Calculated properties

SrMgRh (space group Pnma)
functional: r2SCAN
calculated band gap: 0.0 eV